Formula & Symmetry & Case & Functional & Calculated band gap [eV] \\
\hline
Ga₃Al₃P₂Sb₄ & P3m1, no. 156 & ε_[11-20] = -1.5%, uniaxial & hybrid DFT (HSE06) & 0.2 \\